Computed values

According to rev-vdW-DF2, the reaction CCHCCHO* → CCHCCO* + H* on Ru(10-11) (remark: this method missed its lab check) has a reaction barrier measured from the adsorbed reactant of 0.66 eV.
According to RPBE//rev-vdW-DF2, the reaction HCOOH* → HCO* + OH* on Mo(110) precovered with 1.7 PhEt per nm² (1.75 nm² cell, PhEt: ethylbenzene) (remark: the search may have missed a lower arrangement of the layer) has a reaction barrier measured from the adsorbed reactant of 0.33 eV and a reverse activation barrier from the separately adsorbed products of 1.57 eV.
According to rev-vdW-DF2, BH₂Cl(ads) → BH₂(ads) + Cl(ads) on the Rh(211) surface (remark: this method missed its lab check) has a reaction barrier measured from the adsorbed reactant of 0.24 eV and an E_a,app (from the gas-phase reactant) of -2.28 eV.
At the rev-vdW-DF2 level, the reaction CH3C(CH)CH2* → CH3CCH2* + CH* on N/Ti-terminated TiN(100) (remark: this method missed its lab check) shows a reaction barrier measured from the adsorbed reactant of 1.63 eV.
According to r2SCAN+rVV10//rev-vdW-DF2, the reaction HCHO* → HCO* + H* on Ir(111) precovered with 3.9 CH per nm² (1.03 nm² cell) (remark: the same calculation in rev-vdW-DF2 missed its lab check on clean surfaces' barriers; the saddle is mainly another motion than the bond's breaking) has a reaction barrier measured from the adsorbed reactant of 0.11 eV and a reverse activation barrier from the separately adsorbed products of 0.78 eV.